Simulation summary

With hybrid DFT (HSE06), we obtain for Ti3ZnC [P63/mmc] a D(E) averaged from about 0.2 eV below to about 0.2 eV above E_F of 0.490 states/eV per atom.